Computed values

Q: What does a collision-limit estimate on CCSD(T)//PBE0-D3(BJ) give for the gas-phase reaction ReCp(CO)2(N2) → ReCp(CO)(N2) + CO (remark: not checked against measurements; a ground state's spin is unsure)?
A: The log10 of an upper bound on the high-pressure rate constant in s⁻¹ (200 °C) is -11.4, the log10 of an upper bound on the high-pressure rate constant in s⁻¹ (300 °C) is -6.2 and the log10 of an upper bound on the high-pressure rate constant in s⁻¹ (400 °C) is -2.5.